Simulation summary

Sc2HfZnN (space group P4/mmm, tetragonal)
functional: DFT-PBEsol
remark: without LO-TO splitting
ω_max(Γ): 580 cm^-1

Pb4HgS3Se2 (space group I4mm, tetragonal)
functional: DFT (r2SCAN)
heat of formation: -0.55 eV/atom

FeSn2 (space group Fmmm)
functional: vdW-DF-cx
remark: doubtful: it includes the strain energy of another functional's geometry
heat of formation: -0.11 eV/atom

In2Ga2N3Sb (space group R3m, rhombohedral), at 4 GPa
functional: r2SCAN+SOC
density of states N(E) averaged over approximately EF ± 0.2 eV: 0.110 states/eV per atom